Ta((CH3)3CNH)(NH3) adsorbed on N-terminated ε-TaN(10-11) | rev-vdW-DF2 | shortest interfacial Ta–N bond, adsorbate Ta to surface N 2.01 Å | nearest-neighbour distance from adsorbate Ta to surface Ta 2.81 Å | shortest interfacial H–Ta bond, adsorbate H to surface Ta 2.23 Å | shortest interfacial N–Ta bond, adsorbate N to surface Ta 2.54 Å | largest C-C bond length inside the adsorbate 1.55 Å | longest Ta–N bond in the adsorbed species 2.31 Å